Computed values

1. V3SiB4 in Pmmm, No. 47: PBEsol cell volume per atom 8.7 Å^3/atom
2. cubic titanium carbide, spin-orbit: if heavy: isotropic Eliashberg theory in r²SCAN r2SCAN superconducting transition temperature from isotropic Eliashberg theory including any spin-orbit correction 0.0 K
3. Rh8ZnSi3 in Pm, (013) surface: r²SCAN surface energy per unit area 2.02 J m⁻²
4. Sn5S6 in C2/m: r²SCAN+rVV10 net magnetization 0.00 μB per atom
5. V5C2 in C2/c: r²SCAN ΔEf -0.45 eV per atom
6. Ti6CuCd in Pm-3, No. 200: r²SCAN largest atom-resolved magnetic moment 0.41 μ_B, magnetic polarization J 0.00 T, magnitude of the spin polarisation P at the Fermi energy 0.00 %, FM stabilisation energy against the most favourable competing order -9 meV per magnetic atom
7. Li2BaY2Sc2Te6 in R-3m, No. 166: r²SCAN cell volume per atom 28.3 Å^3/atom
8. alpha-Ti in P63/mmc: r²SCAN incompressibility 118 GPa [lab value: bulk modulus = 110 GPa (commercial purity)]
9. InTeBr in P3m1, No. 156: r²SCAN+rVV10 with independent particles and HSE06's gap, where absorption reaches 1 per μm photon energy at which the absorption coefficient reaches 1 μm⁻¹ 2.34 eV
10. DyNiGa4 in Cmcm, No. 63: r²SCAN cell volume per atom 16.7 Å^3/atom
11. Ag2In2Mo9Se11 in C2/c, No. 15, temperature: 300: Boltzmann equation in r²SCAN mean fractional phonon linewidth ⟨Γ/ω⟩ at room temperature from r²SCAN 12.6 %
12. Ta4MoReN4 in P4/mmm, No. 123: r²SCAN incompressibility 344 GPa
13. Ni3Sn in P6_3/mmc, No. 194, (21-30) surface, no spin: r²SCAN surface energy per unit area 1.68 J m⁻²
14. InGaGeAs2 in Imm2, No. 44: r²SCAN+rVV10 incompressibility 66 GPa
15. Fe7Ga4Al20 in Pm-3, No. 200, (100) surface, no spin: PBEsol (remark: may be polar) surface energy per unit area 1.70 J m⁻²
16. FeSbO3 in Pnma, No. 62, (010) surface: r²SCAN+U (remark: perhaps lowered by a distortion) surface energy per unit area 0.43 J m⁻²